Calculated properties

- (111) rs-SrO/rs-BaO SL, alternating slabs of 1 and 1 cation planes, no applied stress, R-3m, pseudocubic basis (a ≤ b ≤ c), constant-strain value for one domain at 0 K: GGA-PBEsol (remark: not checked against measurements) εr (E ⊥ layers, between ±1 MV/cm) 34.8, electric-field-induced polarisation along the stacking direction at 1 MV/cm 2.99 μC/cm2, dielectric energy density under a field of 1 MV/cm applied normal to the layers 1.49 J/cm³
- β-Si3N4 in P63/m, Pd on Si's site, net spin 3 μB at charge -1 and 2 μB at charge -2: DD-r²SCAN (remark: the spin is unsure; such barriers missed their lab check, and real ones can be far lower) Marcus barrier for hole capture in charge state -2 2.03 eV
- reaction Ni(acac)* → Ni(CH3C(O)CHC(CH2)O)* + H* on Ni/Si-terminated NiSi(010) (axes b < a < c), acac: acetylacetonate: RPBE//rev-vdW-DF2 activation barrier relative to the adsorbed reactant 0.73 eV
- Ti at the Σ13 (510) symmetric tilt grain boundary about [001] in bcc Mo, A = 0.76 nm² per solute: RPBE (remark: only its sign in r2SCAN was checked against measurements) Rice-Wang embrittlement energy per solute atom, signed negative for embrittlers and positive for cohesion enhancers, solute at its lowest-energy site on either fracture surface -0.06 eV
- hydroxylated β-Ga2O3(010) (5.8 terminal and 5.8 bridging OH/nm²) after adsorption of 5.8 HCl/nm², 1.37 nm² surface cell: r²SCAN+rVV10 (remark: a rebuilt layer, which a real surface needn't reach) ⟨q_Bader⟩ before modification, surface O sites taking up 1 added H -1.29 e, average Bader charge on surface O atoms with 1 added H, after surface modification -1.28 e, pre-modification average O–Ga back-bond distance (bonds that remain unbroken) at surface O sites that bind 1 added H 1.922 Å, average backbond length to Ga after the modification for surface O bound to 1 of the added H (intact backbonds only) 1.939 Å
- an interstitial O2 molecule in amorphous In2O3, at a site beside a void where it rests at charge 0 as a triplet O2 molecule, with O bonded to no metal, and O bonded to In at 2.54 Å: HSE06 (relaxed in HSE06) (remark: a learned potential made the glass; not checked against measurements, and a related check on crystals missed; one site in one model) charge-state transition level (2-/0) under the CBM 0.16 eV, charge-state transition level (-/0) under the CBM 0.40 eV, charge-state transition level (2-/-) under the CBM -0.09 eV
- Si on Hf's site in a stack of orthorhombic Hf0.5Zr0.5O2 between TiN(111) electrodes with 5.6 more O per nm², 2.0 Å from the electrode's outer plane at interface 1, at a site bonded to 7 O, 6.3×10¹³ per cm²: HSE (remark: one site in one model; the defect moves or rebonds away from this site; run without spin; a hybrid's energy for a metal is a doubtful reference; not checked against measurements) formation energy ΔE_form at μe = electrode Fermi energy (reference phases: Si and HCP Hf) 2.46 eV
- the aqueous cleavage of the Si-O bond of Si(OSi(OH)3)F2-OSi(OH)3 (a cluster model of SiO2) by water, 3 further explicit waters, in pure water, associative path: r²SCAN-D4/SMD//B3LYP-D4 (remark: this method missed its lab check; in ωB97M-V/SMD it lies below a neighboring minimum, so is no barrier from that side) free energy of the hydrogen-transfer transition state TS2 with respect to the isolated reactants at 25 °C 14.1 kJ mol⁻¹
- acetic acid adsorbed on a free sheet of graphene, coverage 0.77 per nm², intact: r²SCAN+rVV10 shortest intermolecular-type (nonbonded) C···C distance, adsorbed species to surface 3.22 Å, maximum change in C–H bond length upon adsorption 0.002 Å, maximum change in C–O bond length upon adsorption 0.002 Å, maximum change in O–H bond length upon adsorption 0.001 Å
- wurtzite CdSe in P63mc, Hf on Cd's site, with the pure elements as reservoirs: r²SCAN+rVV10 with HSE06 band edges (remark: not checked against measurements) formation energy with the Fermi level at midgap -1.37 eV, equilibrium charge state for a mid-gap Fermi level 2 e
- cubic Ir (iridium) in Fm-3m, N_i, 108 atoms in the defect-free supercell: r²SCAN (remark: not checked against measurements) energy by which it is favoured over off-centre substitutional N on the Ir site (bulk reservoir for any replaced atom) 0.85 eV
- amorphous In-Ga-Zn oxide (In:Ga:Zn = 2:1:2), Zn atom (with a share of the trapped electrons; neighbours O at 1.94, 2.00 and 2.04 Å; nearest metal Zn at 2.46 Å; 4.22 Å from the defect) at interstitial H (charge -1; as a hydroxyl; nearest metals Ga at 2.4 Å, Zn at 2.4 Å, Zn at 2.6 Å, Zn at 2.7 Å and Zn at 2.9 Å): LAK on r²SCAN geometries (remark: such values missed their lab check; a learned potential made the glass; metals trap two of the electrons, and in HSE06 such forms are almost never as stable as charge +1; includes a lasting rearrangement of the glass) ⁶⁷Zn NQCC (C_Q) -15.3 MHz, asymmetry ηQ of the quadrupole coupling tensor 0.72